First-principles data

- isolated neutral Ni–Ru atom pair, lowest state found, E(AB) − E(A) − E(B): scalar-relativistic CCSD(T) (remark: not checked against measurements; less sure, as one determinant describes the pair poorly) interatomic potential at 0.8 Å 311.9 eV, interatomic potential at 0.9 Å 184.0 eV, interatomic potential at 1 Å 110.7 eV, interatomic potential at 1.2 Å 39.84 eV, interatomic potential at 1.3 Å 23.31 eV, interatomic potential at 2 Å -2.106 eV